Computed values

PtRu$_4$Sc$_5$ [P4/mmm, No. 123], (101) surface, 12.5 Å film; DFT (LDA) (remark: doubtful: it includes the strain energy of another functional's geometry); γ$_{surf}$: 2.63 J/m²
ZrCo2Al [Fm-3m], (110) surface, 8.5 Å film; DFT-PBEsol; γ$_{surf}$: 2.10 J/m²
strontium trisulfide [P$\bar{4}$2$_1$m, No. 113], (100) surface, 10.0 Å film; mBEEF (remark: doubtful: it includes the strain energy of another functional's geometry); γ$_{surf}$: 0.33 J/m²
hexagonal lanthana [P$\bar{3}$m1, No. 164], (10$\bar{1}$1) surface, 8.9 Å film; SevenNet-0 (machine-learned potential); γ$_{surf}$: 0.82 J/m²
Zn$_3$CoTi$_4$ [P4/mmm, No. 123], (110) surface, 10.7 Å film; HSEsol (remark: doubtful: it includes the strain energy of another functional's geometry); γ$_{surf}$: 1.34 J/m²
BiTaTi$_2$ [P4/mmm, No. 123], (110) surface, 12.3 Å film; HISS (remark: doubtful: it includes the strain energy of another functional's geometry); γ$_{surf}$: 1.36 J/m²
Zn$_2$HgMgTe$_4$ [P3m1, No. 156], (11$\bar{2}$0) surface, 4.4 Å film; DFT-r2SCAN; γ$_{surf}$: 0.21 J/m²
TiSi2-type Al$_2$Ru, (010) surface, 10.0 Å film; DFT-HSE06 (remark: doubtful: it includes the strain energy of another functional's geometry); γ$_{surf}$: 2.72 J/m²
ScSbSe [P4/nmm, No. 129], (110) surface, 13.4 Å film; DFT-r2SCAN (remark: doubtful); γ$_{surf}$: 0.47 J/m²
Cu$_2$Ir$_3$ [R$\bar{3}$m, No. 166], (10$\bar{1}$1) surface, 9.2 Å film; DFT-r2SCAN; γ$_{surf}$: 2.60 J/m²
AlMg$_5$Ca$_6$ [Immm, No. 71], (100) surface, 8.2 Å film; PET-MAD-S 1.6 (machine-learned potential); γ$_{surf}$: 0.64 J/m²
Li$_2$BrI [I$\bar{4}$2d, No. 122], (110) surface, 6.4 Å film; SevenNet-l3i5 (machine-learned potential); γ$_{surf}$: 0.15 J/m²
Fe$_3$Mn [P6$_3$/mmc, No. 194], (0001) surface, 9.7 Å film; TM (remark: doubtful: it includes the strain energy of another functional's geometry); γ$_{surf}$: 2.37 J/m²
CrV$_8$ [I4/mmm, No. 139], (100) surface, 4.4 Å film; DFT-r2SCAN; γ$_{surf}$: 2.70 J/m²
Zn$_4$Ir$_2$Ca [I4/mmm, No. 139], (101) surface, 12.3 Å film; DFT-HSE06 (remark: doubtful: it includes the strain energy of another functional's geometry); γ$_{surf}$: 1.43 J/m²
CsHO [Pnma, No. 62], (100) surface, 8.8 Å film; HISS+SOC (remark: doubtful: it includes the strain energy of another functional's geometry); γ$_{surf}$: 0.20 J/m²